First-principles data

Q: What does r2SCAN+D3(BJ) give for AgAlP2SeS5 (P1)?
A: The ΔHf is -0.57 eV/atom.

Task: estimate the r2SCAN result for SrGeS2O8 (R-3m).
Answer: ΔHf -1.85 eV/atom

Experimentally, WO2Br2 (phase not stated) has a formation enthalpy of -710.4 kJ/mol (single crystal).
Task: estimate the mBEEF result for WO2Br2 (P4/mmm).
Answer: ΔHf -1.54 eV/atom

Q: What does PET-MAD-S 1.6 (machine-learned potential) give for BaNbS3 (Pm-3m)?
A: The ΔHf is -1.72 eV/atom.

Task: estimate the PBEsol result for CsTlSnF6 (P312).
Answer: ΔHf -2.49 eV/atom

Task: estimate the r2SCAN result for BaVSe2H (P4/mmm) (remark: not the ground state).
Answer: ΔHf -1.16 eV/atom

Task: estimate the optB86b-vdW result for Mn3Se4 (Fd-3m) (remark: not the ground state; doubtful: it includes the strain energy of another functional's geometry).
Answer: ΔHf -0.33 eV/atom

Task: estimate the PBEsol result for Ca4SiGe3 (Cm).
Answer: ΔHf -0.68 eV/atom